DFT results

Compound	Symmetry	Theory	Result	experiment
Cs2Pt3Se4	Fmmm	r²SCAN	theoretical density 7.19 g/cm³; E_hull (compound itself excluded from the hull) -18 meV per atom; cohesive energy (E_coh) 4.01 eV per atom	-
Zr3RuO	Cmcm	r²SCAN	theoretical density 7.73 g/cm³; E_hull (compound itself excluded from the hull) 50 meV per atom; cohesive energy (E_coh) 6.67 eV per atom; total density of states (TDOS) at E_F 0.49 per eV per atom	-
BaP2	P2_1/c	r²SCAN	theoretical density 4.06 g/cm³; E_hull (compound itself excluded from the hull) -5 meV per atom; cohesive energy (E_coh) 3.94 eV per atom	-
hcp Mg	P63/mmc	r²SCAN	theoretical density 1.80 g/cm³; E_hull (compound itself excluded from the hull) -2 meV per atom; cohesive energy (E_coh) 1.71 eV per atom; total density of states (TDOS) at E_F 0.36 per eV per atom	density 1.74 g/cm³ (HCP, 298 K), cohesive energy 146.4 kJ/mol (enthalpy of atomisation)